Simulation summary

CCl<sub>3</sub>F<sub>3</sub>Si in #12, at 3 GPa by r2SCAN+D3(BJ) → electron effective mass 1.58 m_e
Bi<sub>4</sub>O<sub>3</sub>Te<sub>3</sub> in #160 by r2SCAN+D3(BJ) → electron effective mass 0.23 m_e